Computed values

formula & symmetry & theory & harmonic vibrational heat capacity per unit volume at 298 K calculated with r2SCAN [MJ/(m³·K)] \\
\hline
CoMnO$_4$ & Cmmm & r²SCAN & 3.17 \\
AlN & Fm-3m & r²SCAN & 3.17 \\
AlB2-type TiB2 & P6/mmm & r²SCAN & 2.81 \\
delafossite copper gallium oxide & - & r²SCAN & 2.92 \\
Li$_2$CaF$_4$ & I4/mmm & r²SCAN & 3.29 \\
Li$_9$Zn$_2$P$_2$F$_7$ & P4/nmm & r²SCAN & 3.29 \\
Cu$_2$OF$_2$ & C2/c & derived from harmonic phonons (r²SCAN, with PBEsol's Born charges) & 3.08 \\
CuNbO$_3$F & P$\bar{1}$ & derived from harmonic phonons (r²SCAN, with PBEsol's Born charges) & 2.56 \\
gamma-lithium iron(III) oxide & - & derived from harmonic phonons (r²SCAN, with PBE+U's Born charges) & 3.62 \\